Q: What does r2SCAN+rVV10 give for one Cl atom on free-standing pristine monolayer 1H-MoS2 (where it lands) (remark: within the noise)?
A: The ω_harm of the guest (2nd highest mode, fixed sheet) is 54 cm-1 and the fixed-sheet ν̃_harm of the 3rd highest guest mode is 36 cm-1.

Task: estimate the r2SCAN+rVV10 result for one Se atom on free-standing monolayer h-BN with a 21.8° tilt boundary of pentagons and heptagons, with B-B bonds (the relaxed defect's two sides differ, and one is called the upper, at the transition state for passing through) (remark: bonds of the sheet break open).
Answer: harmonic frequency of the adsorbate's highest mode (frozen substrate) 335 cm-1 and ω_harm of the guest (2nd highest mode, fixed sheet) 318 cm-1

Q: What does r2SCAN+rVV10 give for one Ne atom on free-standing graphene with a four-atom hole (one C and its three neighbours) (at the transition state for passing through)?
A: The harmonic frequency of the adsorbate's highest mode (frozen substrate) is 412 cm-1, the ω_harm of the guest (2nd highest mode, fixed sheet) is 398 cm-1 and the frozen-sheet imaginary wave number ν̃‡ along the reaction coordinate is 171 cm-1.

Q: What does r2SCAN+rVV10 give for one S atom on free-standing graphene with a four-atom hole (one C and its three neighbours) (at the top of the permeation barrier) (remark: bonds of the sheet break open; within the noise)?
A: The fixed-sheet ν̃_harm of the 3rd highest guest mode is 66 cm-1.

Q: What does r2SCAN+rVV10 give for one Se atom on free-standing graphene with a divacancy rebuilt as three pentagons and three heptagons (at the landing position) (remark: within the noise)?
A: The ω_harm of the guest (2nd highest mode, fixed sheet) is 72 cm-1 and the fixed-sheet ν̃_harm of the 3rd highest guest mode is 68 cm-1.

Task: estimate the r2SCAN+rVV10 result for atomic silicon (one atom) on freestanding 1L 1H-WS2 with one vacancy in the top S sublayer (at the top of the permeation barrier) (remark: bonds of the sheet break open).
Answer: harmonic frequency of the adsorbate's highest mode (frozen substrate) 668 cm-1, ω_harm of the guest (2nd highest mode, fixed sheet) 357 cm-1 and fixed-sheet ν̃_harm of the 3rd highest guest mode 180 cm-1

Task: estimate the r2SCAN+rVV10 result for one F atom on free-standing monolayer h-BN with a 21.8° tilt boundary of pentagons and heptagons, with B-B bonds (the relaxed defect's two sides differ, and one is called the upper, where it lands from above).
Answer: harmonic frequency of the adsorbate's highest mode (frozen substrate) 650 cm-1, ω_harm of the guest (2nd highest mode, fixed sheet) 269 cm-1 and fixed-sheet ν̃_harm of the 3rd highest guest mode 186 cm-1